{"compound": "orthorhombic platinum silicide (Pt4Si)", "space_group": "Pmma", "method": "r²SCAN", "formation energy from the elements [eV atom⁻¹]": -0.48}
{"compound": "trigonal iron titanium oxide (Fe7Ti4O18)", "space_group": "P3", "method": "r2SCAN+U", "formation energy from the elements [eV atom⁻¹]": -2.25}
{"compound": "orthorhombic calcium lanthanum aluminum arsenide (Ca3LaAlAs4)", "space_group": "Pnnm", "method": "r²SCAN", "formation energy from the elements [eV atom⁻¹]": -1.34}
{"compound": "monoclinic osmium selenide (OsSe6)", "space_group": "C2/m", "method": "r2SCAN+rVV10", "formation energy from the elements [eV atom⁻¹]": 0.01}